Simulation summary

| Compound | Symmetry | System | Theory | Remark | Result |
|---|---|---|---|---|---|
| NiAgCu₂(100) surface | I4/mmm | 9.3 Å film | HISS | - | calculated band gap 0.00 eV |
| CeTeCl | - | (001) film, about 8 Å thick, with Se for the outermost Te | HSE06 | doubtful | EA 4.18 eV |